{"compound": "BaPbPI", "space_group": "Pmm2", "method": "rev-vdW-DF2", "remark": "doubtful: the gap is so narrow that the bands may be crossed or inverted", "computed smallest direct gap [eV]": 0.797}
{"compound": "Mg2Zn5O7", "space_group": "R3m", "method": "mBJ", "me* [mₑ]": 0.38}
{"compound": "NaNiSe2", "space_group": "C2/c", "system": "under biaxial strain of -1% in the (001) plane", "method": "PBE", "average volume per atom [A^3/atom]": 22.2}
{"compound": "CdPO3", "space_group": "R3", "system": "-1.2% uniaxial strain along [0001]", "method": "PBE", "me* [mₑ]": 1.45}
{"compound": "KSbN2O8", "space_group": "R-3", "system": "under biaxial strain of +1.5% in the (0001) plane", "method": "PBE", "lattice strain Δd/d0 of the (0001) planes [%]": -1.537}
{"compound": "PtCuAl3", "space_group": "P3m1", "method": "EAM (force field)", "remark": "doubtful: it relaxed to a cell whose proportions differ from the given one's by over 8%", "softest optical mode frequency at q = 0 (negative if unstable) [1/cm]": 64.45}
{"compound": "double perovskite Ba2NiMoO6", "space_group": "Fm-3m", "method": "AM05", "computed band-gap energy [eV]": 0.53}
{"compound": "Ge7Si", "space_group": "P3m1", "method": "PW91", "remark": "doubtful: the gap is so narrow that the bands may be crossed or inverted", "computed smallest direct gap [eV]": 0.107}
{"compound": "Ti4VN5", "space_group": "R-3m", "method": "TPSS", "density of states N(E) averaged over approximately EF ± 0.2 eV [states/eV per atom]": 0.444}
{"compound": "GaBNAs", "space_group": "P-6m2", "method": "LDA", "me* [mₑ]": 0.29}
{"compound": "NaZnBO3", "space_group": "C2/c", "method": "r2SCAN", "crystallographic density Dx [g cm⁻³]": 4.060, "⟨dNN⟩ [Å]": 1.681, "lattice parameter along the a axis [Å]": 5.021, "cell parameter along the b axis [Å]": 8.818, "cell length c [Å]": 5.581, "β (conventional cell) [°]": 103.0}
{"compound": "B4 MgSe", "method": "HSE06+D3(BJ)", "computed smallest direct gap [eV]": 3.650, "expt.": "MgSe (zincblende, F-43m): band gap 4.0 eV"}